r2SCAN+rVV10 run on 1T-zirconium diselenide (P3̄m1) finished: Zr–Se nearest-neighbor distance = 2.69 Å
r²SCAN run on zircon (ZrSiO₄), phosphorus incorporated on the silicon sublattice next to fluorine incorporated on the oxygen sublattice (remark: some electrons of F_O–P_Si(-4) may be the host's own) finished: metastable trap level Et − Ev (3-/4-) = 4.75 eV